Compound & Case & Functional & Remark & Result \\
\hline
decomposition of adsorbed CC(O)O to adsorbed CO$_2$ and adsorbed atomic carbon on the Mo(321) surface & - & rev-vdW-DF2 & this method missed its lab check; the saddle has no imaginary mode on a rigid slab; the barrier may be too low, as DFT didn't follow the whole path & activation barrier from the adsorbed reactant 0.93 eV \\
the reaction CH3CH2CHC* → CH3CHCHC* + H* on Rh(211) & - & RPBE//rev-vdW-DF2 & - & activation barrier from the adsorbed reactant 0.28 eV \\
reaction Ru(tmm)(CO)3* → Ru(CO)3* + tmm* on Ru(0001) precovered with 7.5 NH per nm² & 1.59 nm² cell, tmm: trimethylenemethane & r2SCAN+rVV10//rev-vdW-DF2 & the same calculation in rev-vdW-DF2 missed its lab check on clean surfaces' barriers; the barrier may be too high, as the path starts above the reactants' lowest state; DFT didn't follow the whole path & activation barrier from the adsorbed reactant 1.78 eV; energy of the transition state relative to the gas-phase reactant -1.53 eV \\
*CCO → *C2 + *O over Ir(111) & - & r2SCAN+rVV10//rev-vdW-DF2 & the same calculation in rev-vdW-DF2 missed its lab check & activation barrier from the adsorbed reactant 3.16 eV \\